Calculated properties

formula  symmetry  theory  mean distance from the Br site to its first shell of neighbours [Å]
monoclinic CsCrBr₃  No. 12  DFT (PBEsol)  2.601